Formula  Theory  Ideal work of separation [J m-2]  min(W_sep, 2γ_metal) [J m-2]  Equilibrium contact angle [degrees]  Interfacial separation [angstrom]
Tl(0001)/N-ended Ti₃AlN(001) (antiperovskite type) stack  r²SCAN+rVV10  1.19  0.94  0  2.45